Simulation summary

Au substituting for Cu (site 2 of 2) in Ag5Cu3 (Pmm2) (1 in 12) was studied in DFT-PBEsol, where its density of states N(E) averaged over approximately EF ± 0.4 eV equals 0.276 states/eV per atom.